DFT results

compound	space group	system	method	result
trigonal InGaAlP₃(112̄0) slab	P3m1	7.9 Å film	r²SCAN	calculated band-gap energy 1.63 eV
GeSi3	R-3m	neutral Si-on-Ge antisite, 32-atom cell	PBEsol+D3(BJ)	DOS within ~0.4 eV of E_F 0.462 states/eV per atom
orthorhombic KScBr₄(010) slab	Cmmm	10.6 Å film	GGA-PBE	electron affinity χ 4.25 eV
tetragonal HfZrSiGeO₈	I4̄m2	-	MACE-MPA-0+D3(BJ) (machine-learned potential)	VRH shear modulus G 87.63 GPa; modulus of elasticity (Hill average) 230.7 GPa; elastic stiffness constant C11 367.1 GPa; elastic stiffness constant C12 77.22 GPa; elastic stiffness constant C13 143.6 GPa; elastic stiffness constant C33 451.2 GPa